DFT results

Within PBEsol, Ir4Sb4Se3Te (No. 146) is found to have a hole mass (harmonic mean over directions) of 0.350 m_e, a shear modulus (Hill average) of 85.16 GPa, a Young's modulus (Hill average) of 213.9 GPa, an elastic constant C11 of 259.8 GPa and an elastic constant C12 of 92.12 GPa.